wurtzite-phase GaN in which 4.17% vacancies on the cation sublattice are compensated by 4.17% vacancies on the nitrogen sublattice, stress-free, Ga46N46 cell, lowest unconstrained path found for polarization reversal in 48 formula units; HSE06 on r2SCAN+rVV10 geometries; calculated E_gap (at the transition state) 1.9 eV
monolayer BN on a polar monolayer of α-In2Se3-type Al2Se3, √7×√7 on √3×√3 cells, rotated by 11°, the polar layer strained to fit, the polar layer's dipole away from BN, which lies on its sixfold side; HSE06 on r2SCAN+rVV10 geometries (remark: not checked against measurements); calculated E_gap 2.0 eV
Sn-substituted rutile TiO₂ (1 Sn_Ti per 16-f.u. cell), stress-free, space group Fmmm; HSE06 on r2SCAN+rVV10 geometries (remark: not checked against measurements); calculated E_gap 3.4 eV
Ca/Si co-substituted wurtzite GaN with cation-site fractions of 4.17% Ca and 4.17% Si, stress-free, one quasi-random Ga44Ca2Si2N48 cell; hybrid DFT (HSE06) (remark: this method missed its lab check); calculated E_gap (counting any defect levels) 3.2 eV
wurtzite AlN with Li on 2.08% of the cation sites and Si on 4.17% of the cation sites, stress-free, one quasi-random Al45Si2LiN48 cell; r2SCAN+rVV10 (remark: the same calculation in HSE06 missed its lab check); calculated E_gap (counting any defect levels) 4.0 eV
tetragonal (P42/nmc) ZrO2 with Al on 6.25% of the cation sites and Ta on 6.25% of the cation sites, stress-free, one quasi-random Zr28Al2Ta2O64 cell; DFT (r2SCAN) (remark: not checked against measurements); calculated E_gap (counting any defect levels) 4.3 eV
polar orthorhombic (Pca21) HfO₂ with Ni on 6.25% of the cation sites and compensating vacancies on 3.12% of the O sites, stress-free, one quasi-random Hf30Ni2O62 cell, uniform polarization reversal through the tetragonal structure; HSE06 on r2SCAN+rVV10 geometries (remark: the tetragonal structure is distorted); calculated E_gap (at the transition state) 4.4 eV
zinc blende Al₀.₆₇Sc₀.₃₃N doped with Ti on 18.8% of cation sites, charge-compensated by cation vacancies on 6.25% of cation sites, stress-free, one quasi-random Al20Sc16Ti9N48 cell; DFT (PBEsol) (remark: the same calculation in HSE06 missed its lab check); calculated E_gap (counting any defect levels) 0.8 eV
a 5-layer stack of GaS in AbbA CaaC AbbA CaaC AbbA stacking, sites lettered from the bottom, anions in capitals; optB86b-vdW (remark: not checked against measurements); calculated E_gap 1.7 eV
Hf₀.₅Zr₀.₅O₂:Ce (Pca2₁, Ce on 6.25% of cation sites), (111) film at 0% biaxial strain, one quasi-random Hf15Zr15Ce2O64 cell, uniform polarization reversal with the polar and spacer layers swapping roles; HSE06 on r2SCAN+rVV10 geometries; calculated E_gap (at the transition state) 4.2 eV
w-ZnO:Ca with Ca at 25% of cation sites, stress-free, one quasi-random Zn36Ca12O48 cell; DFT (r2SCAN) (remark: the same calculation in HSE06 missed its lab check); calculated E_gap (counting any defect levels) 1.9 eV
5-layer stack of BN in Ab Bc Ab Ba Ac stacking, sites lettered from the bottom, anions in capitals; HSE06 on r2SCAN+rVV10 geometries (remark: not checked against measurements); calculated E_gap 5.6 eV
bilayer heterostructure of H-WSTe atop WSe₂ (stacking sequence AbA BaB, S-W-Te with S at the interface), sites lettered from the bottom, anions in capitals, strained to a common lattice; rev-vdW-DF2 (remark: not checked against measurements); calculated E_gap 0.6 eV
ZrO₂:Ce (Pca2₁, Ce on 25% of cation sites), stress-free, one quasi-random Zr24Ce8O64 cell, uniform polarization reversal through the tetragonal structure; HSE06 on r2SCAN+rVV10 geometries (remark: the polar phase is strongly distorted); calculated E_gap (at the transition state) 3.8 eV
polar orthorhombic (Pca21) Hf0.5Zr0.5O2 with Pb on 9.38% of the cation sites and compensating vacancies on 4.69% of the O sites, stress-free, one quasi-random Zr15Hf14Pb3O61 cell; r2SCAN+rVV10 (remark: not checked against measurements); calculated E_gap (counting any defect levels) 3.3 eV
wurtzite GaN with B on 4.17% of the cation sites, (0001) film at -1% biaxial strain, one quasi-random Ga46B2N48 cell; DFT (LDA) (remark: the same calculation in HSE06 missed its lab check); calculated E_gap (counting any defect levels) 2.3 eV